Simulation summary

non-crystalline SiO2 with 4.1 surface OH groups per square nanometer, reaction O-H* + MoO2Cl2 → O-MoO2Cl* + HCl at a full inhibitor layer of butyltrihydroxysilane (bound by Si(nBu)(OH)3 + H* → SiC4H11O2* + H2O; 2.8 per nm²), lateral cell area 1.45 nm², under 10 Pa of gas by transition-state theory on r²SCAN+rVV10 (remark: not checked against measurements; an unconfirmed saddle; one patch of a glass that a learned potential made; the separated products may be too high; the slab has a lower form; with estimated vibrations) => common logarithm of the net per-site reaction rate in s⁻¹ at 250 °C, competition from other reactions ignored -3.2, common logarithm of the net per-site reaction rate in s⁻¹ at 400 °C, competition from other reactions ignored -2.7, common logarithm of the net per-site reaction rate in s⁻¹ at 550 °C, competition from other reactions ignored -2.4